DFT results

MoF6 adsorbed on a full inhibitor layer of butanethiol (bound by BuSH → C4H9* + S* + ½ H2; 2.7 per nm²) on W(110) (clean surface) (lateral cell area: 1.48 nm²) was studied in r2SCAN+rVV10 (remark: the inhibitors move aside, over an unknown barrier), where its shortest distance from the molecule's F to the surface's W equals 2.08 Å, its height of the precursor's Mo above the undisturbed layer's top heavy atom equals -0.8 Å and its net Bader charge of the adsorbed molecule equals -1.57 e.